crystal; symmetry; method; result
SrCu; R-3m; vdW-DF2; average DOS within approximately ±0.2 eV of the Fermi level 0.496 states/eV per atom
Cu2InGa; P4/mmm; GGA-PBEsol; "average DOS within approximately ±0.2 eV of the Fermi level 0.343 states/eV per atom; second-order elastic constant C11 95.27 GPa; second-order elastic constant C12 106.4 GPa; second-order elastic constant C13 85.89 GPa; second-order elastic constant C33 105.6 GPa; second-order elastic constant C44 3.92 GPa"